Calculated properties

formula & space group & system & theory & remark & result \\
\hline
OH adsorbed on β-Si3N4(0001) with 6.0 F and 6.0 NH per nm² & - & coverage 0.67 per nm², intact & r2SCAN+rVV10 & the gap nearly closes, so it's sensitive to the cell and method; a bond of the surface opens & Q$_{Bader}$(adsorbate), net -0.83 e; vacuum level shift upon adsorption 0.36 eV; adsorbate magnetic moment, Hirshfeld spin analysis, magnitude 0.00 Bohr magnetons \\
Ru(0001) with a (2×2) overlayer of 0.25 ML O in hcp hollow sites & - & reaction RuCp2 → C10H9Ru* + H* (by C-H scission, on the surface's metal atoms; RuCp2 = bis(cyclopentadienyl)ruthenium), at a gas pressure of 10 Pa, in a 1.01 nm² simulation cell & transition-state theory on optB88-vdW//r2SCAN+rVV10 & r2SCAN+rVV10 missed its lab check on sticking probabilities; assumes that the H is carried off & log10(r$_{net}$ / s⁻¹) per site at 150 °C, competing reactions neglected 4.2; log10(r$_{net}$ / s⁻¹) per site at 250 °C, competing reactions neglected 4.2; log10(r$_{net}$ / s⁻¹) per site at 350 °C, competing reactions neglected 4.1; log10(r$_{net}$ / s⁻¹) per site at 450 °C, competing reactions neglected 4.0 \\
hydroxylated α-cristobalite SiO$_{2}$(101) (single silanols, 4.9 OH/nm²) & - & Zr atom (in C9H17N2Zr; bonded to 2 N and 5 C, and to O of the surface) of the adsorbed product of the step O-H* + ZrCp(NMe2)3 → O-Zr(C5H5)(NMe2)2* + HNMe2, surface coverage 0.61 nm⁻² & HSE06 ΔSCF on r2SCAN+rVV10 geometries & not checked against measurements; the product may have lower forms; less sure for a transition metal in a compound & core-level Zr 3d5/2 binding-energy shift (relative to Zr bonded to 3 N and 5 C in gaseous ZrCp(NMe2)3) 0.96 eV \\
cyclo[C(CHCH2)CHCHCHCHCH] adsorbed on Mo(110) & - & - & RPBE//rev-vdW-DF2 & the same calculation in rev-vdW-DF2 missed its lab check & binding energy to the surface (negative if bound) -1.88 eV; energy of formation from CH$_{4}$(g) and H$_{2}$(g) 7.94 eV \\
InGaZnO$_{4}$ (amorphous, quench rate = 270 K/ps) & - & In atom (bonded to 5 O at 2.03 to 2.48 Å), undefected host, quenched structure no. 8 & r2SCAN with semicore states & such values missed their lab check, which had only other elements; a learned potential made the glass & ¹¹⁵In NQCC (C_Q) -238 MHz \\
hydroxylated monoclinic HfO2(-111), with 2.3 terminal OH and 2.3 bridging OH per nm² & - & Hf atom (bonded to 4 N, and to 2 O of the surface) of intact adsorbed Hf(NMe2)4, coverage 0.76 per nm² & PBEsol ΔSCF on r2SCAN+rVV10 geometries & not checked against measurements; at best metastable, as a reacted form is lower; less sure for a transition metal in a compound & Hf 4f7/2 core-level shift referenced to Hf bound to 4 N in gaseous TDMAH 0.67 eV \\
SrCd$_{2}$ & Imma & structure optimized with r2SCAN, axes chosen so that c > b > a & r2SCAN + SOC & - & G/A (ballistic) across (111) 0.359 ×10¹⁵ S/m² \\
Si(111), with one H on each top Si atom & - & etch step (*Si)GeH2(OH) + HF(g) → *SiH + GeH2F(OH)(g) (HF breaking the last Ge-Si back bond), 1.15 nm² cell & ωB97M-V//r2SCAN+rVV10 & r2SCAN+rVV10 missed its lab check on barriers & reaction barrier with respect to the adsorbed reactant 2.16 eV; E$_{TS}$ − E$_{separated}$ reactants 1.64 eV; reverse reaction barrier with the products still adsorbed 2.14 eV \\
gas-phase dissociative electron attachment e⁻ + GeH2(iBu) → GeH2 + iBu⁻ & - & - & r2SCAN-D4//ωB97X-D3(BJ) & not checked against measurements & thermochemical reaction threshold ΔE(0 K) 2.17 eV \\
clean W(110) & - & reaction Hf(NMe2)4 → Hf(NMe2)3* + NMe2* (Hf(NMe2)4 = tetrakis(dimethylamido)hafnium) at a full inhibitor layer of acetylacetone (enol) (bound by Hacac → C5H7O2* + ½ H2; 2.7 per nm²), at a gas pressure of 10 Pa, in a 1.48 nm² simulation cell & transition-state theory on rev-vdW-DF2//r2SCAN+rVV10 & not checked against measurements; an unconfirmed saddle; the inhibitors move aside, over an unknown barrier; the product can fall back, so it assumes a further step that takes 1 s; with estimated vibrations & log10(r$_{net}$ / s⁻¹) per site at 150 °C, competing reactions neglected -24.5; log10(r$_{net}$ / s⁻¹) per site at 250 °C, competing reactions neglected -21.2; log10(r$_{net}$ / s⁻¹) per site at 350 °C, competing reactions neglected -19.9 \\
gaseous SiI2(CH3)2 & - & - & PBE0-D3(BJ) & - & dipole moment (magnitude) 2.32 D; HOMO level -7.39 eV; theoretical HOMO-LUMO gap 6.45 eV; zero-point vibrational energy 199.9 kJ mol⁻¹; S°(298 K) 396 J/(mol K) \\
the gas-phase ion-pair formation e⁻ + SiCl3(OMe) → SiCl2(OMe)⁺ + Cl⁻ + e⁻ & - & - & ωB97M-V//ωB97X-D3(BJ) & not checked against measurements & thermochemical reaction threshold ΔE(0 K) 8.45 eV \\